Computed values

BiInHg2Sr (C2/m), +2% biaxial strain in the (010) plane by vdW-DF -> volume 32.3 A^3/atom
C12H12N2Te2 (P-1) by r2SCAN -> electron effective mass 1.25 m_e
C26H12F2N2O4 (P21/c), at 2 GPa by HSE06+D3 -> calculated bandgap 2.31 eV
ZnBa3Se4 (R-3c) by MACE-MPA-0 (machine-learned potential) -> formation energy per atom -1.69 eV atom⁻¹
NaCl-type mercury telluride, at 4 GPa by HSE06 -> density of states within about 0.2 eV of the Fermi energy 0.438 states/eV per atom, mean Fermi velocity ⟨vF⟩ 9.863 10⁵ m/s
Sn2Co2Cu (Pmma), -0.8% biaxial strain in the (100) plane by r2SCAN -> total magnetic moment per atom 0.20 μ_B/atom
In4AuAg2 (C2/m) by r2SCAN -> formation energy per atom -0.10 eV atom⁻¹
Ag5Te2Cl (C2/m) by r2SCAN -> hole effective mass mh* harmonically averaged over directions 0.554 m_e
CrMgF5 (C2/c), spins parallel by LDA -> volume 11.4 A^3/atom
Fe7Ga (I4/mmm) by PBEsol (remark: doubtful) -> elastic tensor component C12 10.14 GPa
AlTlAg2Sc4 (R-3m) by BEEF-vdW -> formation energy per atom -0.28 eV atom⁻¹
BiPdHf (P-62m) by PET-OMat-S (machine-learned potential) -> formation energy per atom -0.19 eV atom⁻¹